First-principles data

amorphous InGaZnO4, O atom (bonded to 1 In, 1 Ga and 2 Zn; 3.35 Å from the defect) at an O vacancy holding one H (charge -1; as H on metal; the missing O was bonded to 1 In, 1 Ga and 1 Zn; nearest metals Ga at 1.8 Å, Zn at 2.1 Å, In at 2.6 Å, Zn at 2.7 Å and Zn at 3.3 Å)
functional: r²SCAN
remark: not checked against measurements; a learned potential made the glass; it may ionize in a larger cell; metals trap two of the electrons, and in HSE06 such forms are almost never as stable as charge +1; includes a lasting rearrangement of the glass; without the cell's charged background, about 0.2 eV higher per unit of positive charge; with the core hole its sign may differ
O 1s binding energy shift in the initial-state approximation, relative to the O mean in the pristine film: 0.37 eV
ΔEB(O 1s, initial state) with respect to the same site in the defect-free cell: 0.01 eV